Calculated properties

When Pb7SSe5Te (space group No. 160) is calculated with PET-OMat-S (machine-learned potential), the volume is 30 Å³/atom. We ran PET-OMat-S (machine-learned potential) on Ti4WZn3 (space group No. 123) and found that its volume is 16 Å³/atom.